Q: What does PBEsol give for monoclinic potassium chromium sulfide (KCr3S5) (C2/m) (remark: not the ground state)?
A: The maximum site-projected spin moment is 2.783 Bohr magnetons.

Task: estimate the HSE06 result for the (100) tetragonal intermetallic EuGa4 surface (I4/mmm) (6.5 Å slab).
Answer: maximum site-projected spin moment 7.016 Bohr magnetons

Task: estimate the rSCAN result for RbTlLiMnH6 (P3m1).
Answer: maximum site-projected spin moment 2.057 Bohr magnetons

Task: estimate the r²SCAN result for Pd on the Co site (PdCo) in tetragonal intermetallic ErCoIn5 (P4/mmm) (1/4 substitution).
Answer: maximum site-projected spin moment 2.703 Bohr magnetons

Task: estimate the r2SCAN+rVV10 result for Cd2MnSbO6 (C2/m) (remark: not the ground state).
Answer: maximum site-projected spin moment 3.452 Bohr magnetons

Task: estimate the PBEsol result for NdOBr (P4/nmm).
Answer: maximum site-projected spin moment 2.897 Bohr magnetons

Task: estimate the r2SCAN+D3(BJ)-ATM result for MoO2 (Fm-3m).
Answer: maximum site-projected spin moment 1.453 Bohr magnetons

Q: What does rev-vdW-DF2 give for CaV2O5 (P21/m)?
A: The maximum site-projected spin moment is 0.900 Bohr magnetons.

Task: estimate the r²SCAN result for the (11-20) trigonal TlMnSbI6 surface (P312) (11.3 Å slab).
Answer: maximum site-projected spin moment 4.591 Bohr magnetons

Task: estimate the r²SCAN result for cubic manganese iron arsenide (MnFeAs) (F-43m) (remark: doubtful).
Answer: maximum site-projected spin moment 3.532 Bohr magnetons
In experiments on MnFeAs (P4/nmm), the ordered moment is 3.6 μB (for Mn, neutron diffraction).

Task: estimate the PBEsol result for a neutral vacant O site (VO) in cubic strontium iron nickel oxide (Sr2FeNiO6) (Fm-3m) (40 atoms/cell).
Answer: maximum site-projected spin moment 2.521 Bohr magnetons

Task: estimate the vdW-DF-cx result for rhombohedral Sr6V4AsO15 (R3m).
Answer: maximum site-projected spin moment 0.648 Bohr magnetons